DFT results

Crystal  Case  Functional  Remark  Shortest bond length Al-O [Å]  Longest bond length Al-O [Å]  Bond length Al-C (to the adsorbate) [Å]
bare α-Al2O3(0001)  surface Al atom (bonded to 3 O, and to C of the adsorbate; 0.7 Å above the adsorbate-free surface's top heavy atom) beside reacted SiMe3(OH) (split into C2H7OSi (on Al and O) and CH3 (on Al)), coverage 0.73 per nm²  r2SCAN+rVV10  other products may be lower  1.73  1.93  1.97